DFT results

[vdW-DF2] Al6PtNiCo4 (C2/m, monoclinic): total magnetic moment per atom = 0.2 μB per atom
[HSE06] KMnF4 (P21/c), (010) surface, 11.5 Å film: total magnetic moment per atom = 0.7 μB per atom
[PBEsol] (11-20) Ni4PdCo2 surface (R-3m, rhombohedral), 5.0 Å thick film: total magnetic moment per atom = 1.0 μB per atom
[PBEsol] Zr5Fe4Co (P4/mmm), (110) surface, 4.4 Å film: total magnetic moment per atom = 0.4 μB per atom
[r²SCAN] Pd4Cr, (001) film, about 8 Å thick, with molybdenum in place of the outermost chromium (remark: doubtful): total magnetic moment per atom = 0.3 μB per atom
[TPSS] (100) CrAsTe surface (Pca2_1, orthorhombic), 12.6 Å thick film: total magnetic moment per atom = 1.0 μB per atom
[HSE06] (100) CrInScF6 surface (C2, monoclinic), 11.6 Å thick film: total magnetic moment per atom = 0.4 μB per atom
[PBEsol] NbGdO4 (C2/c, monoclinic): total magnetic moment per atom = 1.2 μB per atom
[SOGGA] NiSnO3 (R-3): total magnetic moment per atom = 0.4 μB per atom
[r²SCAN] CuNiCo4 (P3m1, trigonal): total magnetic moment per atom = 1.3 μB per atom
[PBEsol] FeNiGe (P63/mmc) (remark: not the ground state): total magnetic moment per atom = 0.7 μB per atom
[HSE06] RhTa4, (110) film, ~10 Å thick ({310} of the parent cubic lattice), outermost Ta replaced by V: total magnetic moment per atom = 0.6 μB per atom
[optPBE-vdW] (100) Mn2SrC2 surface (I4/mmm, tetragonal), 7.1 Å thick film: total magnetic moment per atom = 0.6 μB per atom
[PBEsol] Mn2Rh3Ge (P-3m1), (11-20) surface, 8.5 Å film: total magnetic moment per atom = 1.4 μB per atom
[PBEsol+U] (001) AlVF5 surface (Immm, orthorhombic), 11.3 Å thick film: total magnetic moment per atom = 0.4 μB per atom
[r²SCAN] Hf5Co4Zn (P4/mmm), (110) surface, 4.4 Å film: total magnetic moment per atom = 0.0 μB per atom